At the HSE06 on r²SCAN geometries level, an O atom (bonded to 1 Ga and 3 Zn; 3.66 Å from the defect) at an O vacancy holding one H (charge -1; as H on metal; the missing O was bonded to 2 In, 1 Ga and 1 Zn; nearest metals In at 1.6 Å, In at 2.0 Å, Zn at 2.2 Å, Ga at 3.3 Å and Ga at 3.4 Å) in amorphous InGaZnO4 (remark: such values missed their lab check; a learned potential made the glass; metals trap two of the electrons, and in HSE06 such forms are almost never as stable as charge +1) shows a quadrupole coupling C_Q of ¹⁷O of -3.74 MHz.